Simulation summary

monoclinic germanium carbide (space group #6) by PBE => mean density of states in a window of roughly ±0.2 eV centred on E<sub>F</sub> 0.230 states/eV per atom
alpha-MnTe (space group P63/mmc), -3% biaxial strain in the (0001) plane by PBEsol (remark: doubtful) => mean density of states in a window of roughly ±0.2 eV centred on E<sub>F</sub> 0.170 states/eV per atom
tetragonal AgZn (space group #123), [110]–[001] shear strain: +4.5% by TPSS => mean density of states in a window of roughly ±0.2 eV centred on E<sub>F</sub> 0.243 states/eV per atom, mean Fermi speed 14.31 10⁵ m/s, E(ε) − E(0) 6.578 meV per atom, stress in shear 3.111 GPa
FeSe, sheet, +0.8% biaxial strain in its plane by WC (remark: doubtful) => mean density of states in a window of roughly ±0.2 eV centred on E<sub>F</sub> 0.660 states/eV per atom
hexagonal Co<sub>4</sub>GeIn (space group #187) by PBE => mean density of states in a window of roughly ±0.2 eV centred on E<sub>F</sub> 1.750 states/eV per atom, spin polarisation near the Fermi level -65.72 %, maximum site-projected spin moment 1.359 Bohr magnetons
B2 ruthenium aluminide by PBE => mean density of states in a window of roughly ±0.2 eV centred on E<sub>F</sub> 0.806 states/eV per atom, mean Fermi speed 5.481 10⁵ m/s
rhombohedral Bi (space group R-3m), -1.5% biaxial strain in the (0001) plane, other dimensions held by LDA => mean density of states in a window of roughly ±0.2 eV centred on E<sub>F</sub> 0.090 states/eV per atom, E(ε) − E(0) 5.945 meV per atom, mean in-plane stress σ<sub>∥</sub> (positive = tensile) -1.831 GPa
NbS<sub>4</sub>V, freestanding sheet, +2% uniaxial strain along the shortest lattice vector by WC => mean density of states in a window of roughly ±0.2 eV centred on E<sub>F</sub> 0.548 states/eV per atom, spin polarisation near the Fermi level -31.75 %, maximum site-projected spin moment 0.899 Bohr magnetons